Simulation summary

Crystal	Space group	Case	Functional	Remark	Result
Ru	P63/mmc	in hydrostatic tension	r²SCAN	past the first instability in r2SCAN	lowest phonon frequency (over a small supercell's wavevectors without the translations, negative if imaginary, at 10% mean linear strain) -2.13 THz
MoSi₂	I4/mmm, #139	C11b phase, under uniaxial tensile stress along [101]	r²SCAN	-	lowest phonon frequency (over a small supercell's wavevectors without the translations, negative if imaginary, at 7.5% tensile strain) 3.86 THz; lowest phonon frequency (over a small supercell's wavevectors without the translations, negative if imaginary, at 10% tensile strain) 2.45 THz
TaC	Fm-3m	in tension along [100], other stresses relaxed	r²SCAN	past the first instability in r2SCAN	lowest phonon frequency (over a small supercell's wavevectors without the translations, negative if imaginary, at 7.5% tensile strain) -1.78 THz; lowest phonon frequency (over a small supercell's wavevectors without the translations, negative if imaginary, at 12.5% tensile strain) -3.33 THz
AlRu	Pm3̄m, #221	fully relaxed (123)[111̄] shear deformation	r²SCAN	run without spin, though a magnetic state lies lower at the highest stress; past the first instability in r2SCAN	lowest phonon frequency (over a small supercell's wavevectors without the translations, negative if imaginary, at 21% shear strain) -2.56 THz; lowest phonon frequency (over a small supercell's wavevectors without the translations, negative if imaginary, at 24.5% shear strain) -3.98 THz
WC	P6̄m2, #187	WC structure, under uniaxial tensile stress along [101̄0]	r²SCAN	-	lowest phonon frequency (over a small supercell's wavevectors without the translations, negative if imaginary, at 20% tensile strain) 2.48 THz
AlN	P63mc	wurtzite structure, under a constant hydrostatic pressure of 8 GPa, in tension along [2-1-10], other stresses relaxed, stress and strain counted from the hydrostatic state	r²SCAN	-	lowest phonon frequency (over a small supercell's wavevectors without the translations, negative if imaginary, at 12.5% tensile strain) 5.59 THz
Ge	Fd3̄m, #227	fully relaxed (001)[100] shear deformation	r²SCAN	-	lowest phonon frequency (over a small supercell's wavevectors without the translations, negative if imaginary, at 21% shear strain) 2.08 THz
SiO₂	P3₁21, #152	α-quartz phase, tensile loading in the [21̄1̄0] direction, remaining stresses relaxed to zero	r²SCAN	past the first instability in r2SCAN	lowest phonon frequency (over a small supercell's wavevectors without the translations, negative if imaginary, at 35% tensile strain) -2.03 THz
Al	Fm3̄m, #225	under [110] uniaxial tensile stress	r²SCAN	-	lowest phonon frequency (over a small supercell's wavevectors without the translations, negative if imaginary, at 10% tensile strain) 1.29 THz
C	Fd3̄m, #227	under [210] uniaxial tensile stress	r²SCAN	-	lowest phonon frequency (over a small supercell's wavevectors without the translations, negative if imaginary, at 12.5% tensile strain) 17.16 THz; lowest phonon frequency (over a small supercell's wavevectors without the translations, negative if imaginary, at 17.5% tensile strain) 13.97 THz
MgO	Fm3̄m, #225	under [111] uniaxial tensile stress	r²SCAN	past the first instability in r2SCAN	lowest phonon frequency (over a small supercell's wavevectors without the translations, negative if imaginary, at 17.5% tensile strain) 2.58 THz; lowest phonon frequency (over a small supercell's wavevectors without the translations, negative if imaginary, at 20% tensile strain) -1.66 THz; lowest phonon frequency (over a small supercell's wavevectors without the translations, negative if imaginary, at 22.5% tensile strain) -3.79 THz; lowest phonon frequency (over a small supercell's wavevectors without the translations, negative if imaginary, at 35% tensile strain) -9.48 THz
Ta	Im3̄m, #229	fully relaxed (112)[1̄1̄1] shear deformation	r²SCAN	past the first instability in r2SCAN	lowest phonon frequency (over a small supercell's wavevectors without the translations, negative if imaginary, at 17.5% shear strain) -0.76 THz
TiN	Fm-3m	in uniaxial strain normal to (111), lateral lattice held	r²SCAN	past the first instability in r2SCAN	lowest phonon frequency (over a small supercell's wavevectors without the translations, negative if imaginary, at 15% tensile strain) -2.56 THz; lowest phonon frequency (over a small supercell's wavevectors without the translations, negative if imaginary, at 24% tensile strain) -7.12 THz; lowest phonon frequency (over a small supercell's wavevectors without the translations, negative if imaginary, at 36% tensile strain) -13.70 THz
CoSi2	Fm-3m	fluorite-type structure, under a constant hydrostatic pressure of 8 GPa, in tension along [111], other stresses relaxed, stress and strain counted from the hydrostatic state	r²SCAN	the structure may change to another form before the highest stress	lowest phonon frequency (over a small supercell's wavevectors without the translations, negative if imaginary, at 17.5% tensile strain) 2.29 THz; lowest phonon frequency (over a small supercell's wavevectors without the translations, negative if imaginary, at 22.5% tensile strain) 1.23 THz
NiSi	Pnma, #62	MnP-type phase, lattice parameters b < a < c, shear deformation in the (001)[010] system with relaxation of the other stresses	r²SCAN	-	lowest phonon frequency (over a small supercell's wavevectors without the translations, negative if imaginary, at 8.8% shear strain) 3.58 THz
Al2O3	R-3c	corundum-type structure, in hydrostatic tension	r²SCAN	past the first instability in r2SCAN	lowest phonon frequency (over a small supercell's wavevectors without the translations, negative if imaginary, at 10% mean linear strain) -2.03 THz